First-principles data

Al2CO (P-4m2)
functional: GGA-PBEsol
directional harmonic mean hole mass ⟨1/mh*⟩⁻¹: 0.691 m_e
Voigt–Reuss–Hill shear modulus: 92.04 GPa
isotropic Young's modulus in the Voigt–Reuss–Hill (VRH) scheme: 230.7 GPa
elastic stiffness coefficient c11: 325.6 GPa
elastic stiffness coefficient c12: 78.83 GPa

CuSiSbS (R3m)
functional: TASK
directional harmonic mean hole mass ⟨1/mh*⟩⁻¹: 0.336 m_e

ZnCd2Al3Bi3Te3 (Cm)
functional: r2SCAN+D3(BJ)-ATM
directional harmonic mean hole mass ⟨1/mh*⟩⁻¹: 0.085 m_e
mixing energy relative to CdAlBiTe and ZnAlBiTe in the R3m structure: -1.126 meV/atom

NiSe6IBr (P1)
functional: r2SCAN+rVV10
remark: doubtful
directional harmonic mean hole mass ⟨1/mh*⟩⁻¹: 1.584 m_e

thallium lead gallium fluoride TlPbGaF6 (P3)
functional: TASK
directional harmonic mean hole mass ⟨1/mh*⟩⁻¹: 1.808 m_e

KGeAs (R3m)
functional: SG4
directional harmonic mean hole mass ⟨1/mh*⟩⁻¹: 0.272 m_e
Voigt–Reuss–Hill shear modulus: 23.15 GPa
isotropic Young's modulus in the Voigt–Reuss–Hill (VRH) scheme: 56.84 GPa
elastic stiffness coefficient c11: 75.86 GPa
elastic stiffness coefficient c12: 20.59 GPa

SrCaMgAsSb (Cmc21)
functional: LDA
directional harmonic mean hole mass ⟨1/mh*⟩⁻¹: 0.472 m_e

In3Al3P5Sb (Cm)
functional: r²SCAN
directional harmonic mean hole mass ⟨1/mh*⟩⁻¹: 0.304 m_e